Calculated properties

We ran GGA-PBEsol on atomic oxygen adsorbed on the (110) surface of RuAl in Pm-3m, #221 (unreconstructed, with the step along [1-11], on the vicinal (5 4 -1) surface with terraces 10.9 Å wide, one O per 10.3 Å of step, with O in the terrace's middle, bonded to 1 Al of the terrace and 2 Ru of the terrace) (remark: converged only to about 0.04 eV) and found that its change in the work function from the clean surface's is 0.08 eV.
When atomic bromine adsorbed on the (110) surface of Mo in Im-3m, #229 (unreconstructed, with the step along [1-11], on the vicinal (5 4 -1) surface with terraces 11.5 Å wide, one Br per 8.1 Å of step, with Br at the step, bonded to 2 Mo of the step's edge) is calculated with GGA-PBEsol (remark: converged only to about 0.04 eV), the change in the work function from the clean surface's is 0.12 eV.
When atomic boron adsorbed on the (111) surface of Cu in Fm-3m, #225 (unreconstructed, with the B step (close-packed, with a triangular microfacet), on the vicinal (332) surface with terraces 11.7 Å wide, one B per 7.6 Å of step, with B at the step, bonded to 1 Cu of the step's foot, 2 Cu of the step's edge and 2 Cu of the terrace) is calculated with GGA-PBEsol (remark: converged only to about 0.04 eV), the change in the work function from the clean surface's is 0.18 eV.
When the indium impurity atom on the (111) facet of Ir in Fm-3m, #225 (unreconstructed, with the B step (close-packed, with a triangular microfacet), on the vicinal (332) surface with terraces 12.5 Å wide, one In per 8.1 Å of step, with In as an adatom on the terrace, in an hcp hollow) is calculated with GGA-PBEsol (remark: converged only to about 0.04 eV), the change in the work function from the clean surface's is -0.48 eV.
When the silicon impurity atom on the (111) facet of Al in Fm-3m, #225 (unreconstructed, with the B step (close-packed, with a triangular microfacet), on the vicinal (332) surface with terraces 13.1 Å wide, one Si per 8.5 Å of step, with Si attached to the step as an adatom) is calculated with GGA-PBEsol (remark: converged only to about 0.04 eV), the change in the work function from the clean surface's is 0.08 eV.
When the solute Mo on the (111) surface of Rh in Fm-3m (unreconstructed, with the B step (close-packed, with a triangular microfacet), on the vicinal (332) surface with terraces 12.3 Å wide, one Mo per 8.0 Å of step, with Mo in place of a step-edge Rh atom) is calculated with GGA-PBEsol (remark: converged only to about 0.04 eV), the change in the work function from the clean surface's is -0.01 eV.
We ran GGA-PBEsol on atomic sulfur adsorbed on the (0001) surface of Ru in P6_3/mmc, #194 (unreconstructed, with the B step (close-packed, with a triangular microfacet), on the vicinal (01-19) surface with terraces 10.5 Å wide on average, between A and B steps in turn, one S per 8.1 Å of step, with S at the step, bonded to 1 Ru of the step's foot, 2 Ru of the terrace and 2 Ru of the step's edge) (remark: converged only to about 0.04 eV) and found that its change in the work function from the clean surface's is -0.02 eV.